Computed values

We ran HSE06 on a learned potential's paths on Mg vacancy (V_Mg) diffusion in MgZn7Se8 (F-43m, no. 216) (ion charge: 2, path: the easiest) and found that its migration barrier via the ion's own sites only is 2.12 eV. We ran r2SCAN on a learned potential's paths on B vacancy (V_B) diffusion in Ta7Ru6B8 (P6/m, no. 175) (path: the easiest) and found that its migration barrier via the ion's own sites only is 3.38 eV. We ran HSE06 on a learned potential's paths on In migration by the vacancy mechanism in In7GaO12 (C2/c) (charge: 3, path: the easiest) and found that its migration barrier via the ion's own sites only is 2.14 eV. We ran HSE06 on a learned potential's paths on Al vacancy (V_Al) diffusion in Ga3AlP4 (P-43m, no. 215) (ion charge: 3, path: the easiest) and found that its migration barrier via the ion's own sites only is 3.67 eV.